Simulation summary

crystal & space group & case & method & remark & result \\
\hline
W$_{4}$Ta & I4/m & neutral point defect V$_{Ta}$, 25-atom cell & r2SCAN meta-GGA & - & mean outward displacement of first-shell atoms from the defect site -0.040 Å; maximum host-atom displacement 0.041 Å \\
Ag$_{8}$P & I4/mmm & (110) surface plane, 12.1 Å film & PET-OMat-S (machine-learned potential) & - & surface energy per unit area 0.88 J m-2 \\
Fr4RbBr5 & Immm & - & DFT (PBEsol) & - & calculated bandgap 3.83 eV \\
Mo$_{2}$Ta$_{5}$ & I4/mmm & - & TM & - & DOS within ~0.2 eV of E$_{F}$ 1.021 states/eV per atom \\
AlInSb$_{2}$ & R3m & point defect Si$_{Al}$ (site 2 of 2), 1 in 8 & AK13 & - & calculated widest gap in the density of states around E$_{F}$ 0.270 eV; calculated occupied-unoccupied gap 0.000 eV \\
ZrB$_{2}$ & - & (10$\bar{1}$1)-oriented film, about 13 Å thick & r2SCAN meta-GGA & - & DOS within ~0.2 eV of E$_{F}$ 0.202 states/eV per atom \\
BaCdBiF & - & (100) film, about 9 Å thick (on the ordered crystal's own axes), with P for the outermost Bi & HSE06 hybrid DFT & - & E$_{vac}$ − E$_{CBM}$ 1.71 eV \\
Sn6GeSi5 & P3m1 & neutral Sn vacancy (site 3 of 6), 36-atom cell, from the pure elements & rMS-RPBEl & doubtful: it includes the strain energy of another functional's geometry & formation enthalpy 0.33 eV \\
Mg$_{4}$Ra$_{4}$SbP$_{3}$H$_{4}$ & P3m1 & - & r2SCAN+rVV10 & doubtful: it includes the strain energy of another functional's geometry & ΔH$_{f}$ -0.87 eV atom⁻¹ \\
α-GaF$_{3}$ & - & (10$\bar{1}$0) surface plane, 4.3 Å film & HSE06 hybrid DFT & doubtful: the cells may differ in a second way, such as a distortion that only some of them made, so their differences needn't come from the stated change & VBM depth below vacuum 11.69 eV \\
L12 Ir$_{3}$Ti & Pm$\bar{3}$m & (111) surface plane, 8.9 Å film & r2SCAN+rVV10 & - & DOS within ~0.2 eV of E$_{F}$ 1.127 states/eV per atom \\
inverse Heusler GaCoMn$_{2}$ & F$\bar{4}$3m & point defect Rh$_{Co}$, 1 in 8 & r2SCAN meta-GGA & - & DOS within ~0.4 eV of E$_{F}$ 0.409 states/eV per atom; spin polarization near the Fermi level 7.36 %; total spin magnetic moment of the cell 64.04 μB; max. atomic spin moment m$_{s}$ 3.731 μB \\
AlKC$_{2}$O$_{6}$ & R$\bar{3}$ & neutral point defect O$_{i}$, 40-atom cell, from the pure elements & N12 & - & formation enthalpy 2.29 eV \\
CdK$_{4}$Br$_{6}$ & R$\bar{3}$c & neutral point defect V$_{Br}$, 44-atom cell, from the pure elements & DFT (PBEsol) & - & formation enthalpy 3.20 eV \\
Ga$_{2}$Fe$_{3}$ & R$\bar{3}$m & (11$\bar{2}$0) surface plane, 4.0 Å film & PBEsol+SOC & - & work function 4.54 eV \\
ThIrSi3 & I4mm & neutral Si-on-Ir antisite, 25-atom cell & r2SCAN meta-GGA & - & mean outward displacement of first-shell atoms from the defect site 0.108 Å; maximum host-atom displacement 0.135 Å \\